First-principles data

Q: What does DFT-r2SCAN give for an interstitial oxygen atom in ZB InP (charge 0, atom: In with 1 O at 2.09 Å and 3 P at 2.52 to 2.53 Å, 2.1 Å from the defect)?
A: The ground-state Bader charge of In is 0.99 e and the Δq_Bader(In) relative to the pristine bulk is 0.17 e.

Task: estimate the DFT-r2SCAN result for N on O's site in bixbyite In2O3 in Ia-3 (charge -1, atom: In with 1 N at 2.14 Å and 5 O at 2.16 to 2.30 Å, 2.1 Å from the defect).
Answer: ground-state Bader charge of In 1.85 e and Δq_Bader(In) relative to the pristine bulk -0.08 e

Q: What does r2SCAN on r2SCAN+rVV10 geometries give for a surface In atom (bonded to 4 O, and to 2 F of the adsorbate; 1.3 Å below the adsorbate-free surface's top heavy atom) beside intact adsorbed WF6 on amorphous InGaZnO4 with 6.9 OH per nm² (coverage 0.86 per nm²) (remark: one small patch, and a learned potential made the glass; the surface is metastable, as it has a lower form; a bond of the surface opens)?
A: The Bader charge on In in the ground state is 2.02 e and the final-state partial charge on In from Bader analysis, including the charge of the core hole is 2.47 e.